| Formula | Space group | Case | Theory | Remark | Result |
|---|---|---|---|---|---|
| Ir | Fm-3m | under a constant hydrostatic pressure of 4 GPa, in tension along [100], other stresses relaxed, stress and strain counted from the hydrostatic state | r²SCAN | past the first instability in r2SCAN | smallest Christoffel matrix eigenvalue ρv² over all directions at 12.5% tensile strain 97.8 GPa; smallest Christoffel matrix eigenvalue ρv² over all directions at 15% tensile strain 66.8 GPa; smallest Christoffel matrix eigenvalue ρv² over all directions at 17.5% tensile strain 31.6 GPa |
| Li2Si | No. 166 | r2SCAN structure | GGA-PBEsol | - | resistivity–mean free path product for transport along a, constant-λ approximation 17.6 ×10⁻¹⁶ Ω m²; c-axis ρ₀λ figure of merit in the constant-mean-free-path approximation 59.7 ×10⁻¹⁶ Ω m²; resistivity scaling figure of merit ρλ (constant-λ approximation, from orientation-averaged σ) 23.0 ×10⁻¹⁶ Ω m² |
| gas-phase reaction PdMe2(cod) → PdMe(cod) + Me | - | cod: 1,5-cyclooctadiene | a collision-limit estimate on CCSD(T)//PBE0-D3(BJ) | not checked against measurements | log10 of the upper limit to the high-pressure-limit rate constant (s⁻¹) at 200 °C -8.2; log10 of the upper limit to the high-pressure-limit rate constant (s⁻¹) at 300 °C -3.4; log10 of the upper limit to the high-pressure-limit rate constant (s⁻¹) at 400 °C -0.1 |
| FSG (SiOF) with 7 at.% F (modeled as Si36F8O68) | - | reaction Si-F + HCl → Si-Cl + HF of one molecule with one Si-F bond, at one 1.58 Å bond picked as typical, with the attacked Si bonded to F at 1.58, O at 1.60, O at 1.60 and O at 1.62 Å, and the leaving F to 1 Si, before the molecule comes | r2SCAN+rVV10 | the glass is a bond-switching model | attacked-Si Bader charge 3.28 e; QTAIM charge of the leaving F atom -0.84 e |
| columnar-ordered Sc-substituted wurtzite AlN (Sc on 33.3% of cation sites, filled columns parallel to the c axis) | - | stress-free, Al32Sc16N48 cell | r²SCAN | - | a-axis lattice parameter 3.262 Å; cell parameter c 5.023 Å |
| Ge–F bond cleavage in Ge(OH)3-F by HCl in aqueous solution | - | 3 further explicit waters, etchant at 1 mol/L, its parts already together, associative path | LC-ωPBE-D3(BJ)/SMD//B3LYP-D4 | this method missed its lab check | Gibbs free energy of association of the separated reactants into the reactant complex at 25 °C 17.4 kJ mol⁻¹; ΔG‡(TS1) vs. separated reactants (Ge–Cl formation, 25 °C) 22.1 kJ mol⁻¹; G(adduct intermediate) − G(separated reactants) at 25 °C 11.1 kJ mol⁻¹; free-energy change from the separated reactants to the second transition state (Ge–F bond scission accompanied by hydrogen transfer) at 25 °C 31.8 kJ mol⁻¹; ΔG(separated reactants → product complex) at 25 °C 10.5 kJ mol⁻¹ |
| polar Pca2₁ phase of HfO2 with 12.5 cat.% Ti | - | (111) film at -2% biaxial strain, one quasi-random Hf28Ti4O64 cell | r2SCAN+rVV10 | not checked against measurements | calculated bandgap energy (counting any defect levels) 3.40 eV |
| amorphous In-Zn oxide (In:Zn = 1:1) | - | O atom (neighbours Zn at 1.98 Å (which has 5 O), Zn at 2.05 Å (4 O), In at 2.08 Å (6 O), In at 2.11 Å (5 O)), defect-free, quenched sample 2, 1 eV broadening, energy scale calibrated to ZnO's measured peak | LAK with a full core hole on r2SCAN geometries | such values missed their lab check; a learned potential made the glass | O K-edge absorption onset at a cross section of 0.25 Mb 532.01 eV; spectral centroid E_c of the oxygen K-edge absorption in the range 528 to 548 eV 538.58 eV; 1st peak energy in O K-XANES (of 3 peaks) 533.3 eV; energy of the 2nd of 3 peaks in the O K-edge XANES 535.2 eV; hν at O K-edge XAS peak 3 of 3 538.4 eV |
| α-cristobalite SiO2(101) with 4.9 single Si-OH groups per nm² | - | reaction O-Hf(C5H5)(NMe2)2* + O3 → O-Hf(C5H5)(NMe2)(NMeCH2-OOOH)* (oxidant's insertion; following O-H* + HfCp(NMe2)3 → O-Hf(C5H5)(NMe2)2* + HNMe2; the grafted Hf is bonded to one O of the surface), 1.63 nm² cell | RPBE//r2SCAN+rVV10 | not checked against measurements | energy of reaction, from isolated reactants to product -1.63 eV |
| pseudomorphic Ag/Pd(100) | - | - | r2SCAN+rVV10 | this method missed its lab check on wetting; the slab's magnetism may be an artefact | ΔE_f (ML 3) per atom vs. unstrained bulk metal 0.03 eV |
| the gas-phase reaction SiI3N(C(CH3)(NCH(CH3)2))(CH(CH3)2) → SiI2N(C(CH3)(NCH(CH3)2))(CH(CH3)2) + I | - | - | ωB97M-V//PBE0-D3(BJ) | - | reaction enthalpy Δ_rH at T = 298 K 239.8 kJ mol⁻¹ |
| anatase TiO2 with 1 Y for Ti and 1 Ta for Ti in 16 formula units | - | lowest arrangement found, stress-free, space group P1 | GGA-PBEsol | not checked against measurements | lowest optical phonon frequency at q = 0 (48-atom cell, no non-analytic correction) 56 cm⁻¹; highest zone-centre optical phonon frequency in the 48-atom cell without LO-TO splitting 856 cm⁻¹ |
| CoSi (cobalt monosilicide) | No. 198 | isolated 0.62 nm thick (110) slab, 12 atomic layers, both faces Si-terminated and cut 0.58 Å above the next Co/Si layer | PBEsol on rescaled r2SCAN geometries | functionals differ widely on its moments | g(E_F), electronic density of states per atom at the Fermi level 0.754 states/(eV atom) |
| gas-phase dissociative ionization e⁻ + Zr(MeCp)2Me(OMe) → Zr(MeCp)2Me⁺ + OCH3 + 2 e⁻ | - | - | B2GP-PLYP-D3(BJ)//ωB97X-D3(BJ) | not checked against measurements | 0 K thermochemical limit for the reaction 9.98 eV |
| InGaZnO4 (IGZO) | No. 10 | silver substituting for gallium, Ga and Zn ordered in rows, charge +1, spin 1/2, about Cs symmetry, nucleus: Ga with 5 O at 1.89 to 2.14 Å, 2.14 Å from the atom with the most spin | r2SCAN on HSE06 geometries | the isotropic part lacks core polarization; in a test radical the isotropic part was over 25% off the all-electron value | isotropic hf interaction constant a of ⁶⁹Ga -42.0 MHz; dipolar hyperfine coupling T(⁶⁹Ga) (A∥ = A_iso + 2T) -0.61 MHz |
| amorphous InGaZnO_x (In/Ga/Zn molar ratio 2/2/1) | - | O atom (bonded to 1 In and 2 Ga; to 2 In and 1 Ga without the defect; 3.07 Å from the defect) at interstitial H (charge -1; as a hydroxyl; nearest metals Ga at 2.5 Å, In at 2.7 Å, Ga at 3.2 Å, In at 3.2 Å and Ga at 3.5 Å) | HSE06 on r2SCAN geometries | such values missed their lab check; a learned potential made the glass; it may ionize in a larger cell; metals trap two of the electrons, and in HSE06 such forms are almost never as stable as charge +1; includes a lasting rearrangement of the glass | electric quadrupole coupling constant C_Q of the O-17 nucleus 4.50 MHz |
| amorphous InGaZnO_x (In/Ga/Zn molar ratio 4/2/3) | - | O atom (neighbours Zn at 2.02 Å (which has 4 O), Zn at 2.07 Å (4 O), In at 2.16 Å (4 O), In at 2.19 Å (5 O); 2.82 Å from the defect) at an O vacancy (charge +1; the missing O was bonded to 2 In and 2 Zn; nearest metals In at 2.0 Å, Zn at 2.2 Å, Zn at 2.6 Å, In at 3.2 Å and In at 3.5 Å) | HSE06 on r2SCAN geometries | a learned potential made the glass; it may ionize in a larger cell; this form is never the stable one in HSE06 | atomic s spin population ρ_s in the PAW sphere 0.013 electrons; spin-up minus spin-down p occupancy of the atom's PAW sphere 0.061 electrons |
| Br2 surface species on an MoSi2(112) slab (tetragonal, Si-terminated) | - | - | RPBE//rev-vdW-DF2 | the same calculation in rev-vdW-DF2 missed its lab check on binding energies | harmonic-oscillator adsorption free energy at 10 Pa, 200 °C 0.11 eV; harmonic-oscillator adsorption free energy at 10 Pa, 300 °C 0.34 eV; harmonic-oscillator adsorption free energy at 10 Pa, 400 °C 0.56 eV |
| surface reaction NH2NH_ads → NH2_ads + NH_ads at the N/Ti-terminated (100) surface of TiN | - | - | harmonic transition-state theory on r2SCAN+rVV10//rev-vdW-DF2 | the same calculation in rev-vdW-DF2 missed its lab check on barriers | log10 of the rate constant of the forward reaction in s⁻¹ at 200 °C 5.2; log10 of the rate constant of the forward reaction in s⁻¹ at 300 °C 6.7; log10 of the rate constant of the forward reaction in s⁻¹ at 400 °C 7.8; 300 °C reverse rate constant per site at unit coverages, log10(k/s⁻¹) -3.1 |
| the gas-phase dissociative ionization e⁻ + IrH(PF3)3 → IrH(PF3)2⁺ + PF3 + 2 e⁻ | - | - | PBE0-D3(BJ)//ωB97X-D3(BJ) | not checked against measurements | 0 K thermochemical limit for the reaction 10.20 eV |
| diamond (carbon) | - | substitutional tin impurity, neutral, 1e20 defects/cm³, 300 K, relaxation-time approximation | HSE06 (partly with r2SCAN force constants) + T-matrix and Boltzmann transport | the same calculation in r2SCAN missed its lab check; from a small supercell, whose images affect the defect strongly | frequency up to which the spectral thermal conductivity integrates to 50% of κ_lat 12 THz; phonon mean free path at 50% cumulative thermal conductivity 130 nm |
| Si(110):H | - | reaction SiHCl(g) + H* → SiH2Cl* (insertion in a surface bond) at a surface Si atom, 1.25 nm² cell | rev-vdW-DF2//r2SCAN+rVV10 | not checked against measurements | ΔE‡ (from the adsorbed state) 0.19 eV; E_TS − E(separated reactants) -0.51 eV; reverse activation energy 1.67 eV |
| (Mg, Ge)-codoped w-GaN with Mg on 8.33% and Ge on 8.33% of cation sites | - | stress-free, one quasi-random Ga40Mg4Ge4N48 cell | GGA-PBEsol | not checked against measurements | a-axis lattice parameter 3.193 Å; cell parameter c 5.196 Å |
| amorphous In-Ga-Zn oxide (In:Ga:Zn = 1:3:2) | - | In atom (bonded to 5 O; 3.95 Å from the defect) at interstitial H (charge +1; as a hydroxyl; nearest metals Zn at 2.4 Å, Zn at 2.5 Å, Ga at 2.6 Å, Zn at 2.7 Å and In at 2.7 Å) | HSE06 on r2SCAN geometries | such values missed their lab check, which had only other elements; a learned potential made the glass | ¹¹⁵In NMR quadrupolar coupling parameter C_Q -178 MHz |